DFT results

Formula; Case; Method; Remark; Result
isolated S⁰–Ca⁰ atom pair; lowest-lying state found, rV(r)/(Z_1Z_2) in atomic units; scalar-relativistic r²SCAN; not checked against measurements; "screening function at r = 0.15 Å 0.363; screening function at r = 0.2 Å 0.278; screening function at r = 0.25 Å 0.221; screening function at r = 0.3 Å 0.182; screening function at r = 0.35 Å 0.147; screening function at r = 0.4 Å 0.118"
isolated Mg⁰–Mn⁰ atom pair; lowest-lying state found, rV(r)/(Z_1Z_2) in atomic units; scalar-relativistic r²SCAN; not checked against measurements; "screening function at r = 1.6 Å 0.00233; screening function at r = 1.8 Å 0.00147; screening function at r = 2 Å 0.000817; screening function at r = 2.2 Å 0.000424; screening function at r = 2.4 Å 0.000220; screening function at r = 2.6 Å 0.000126"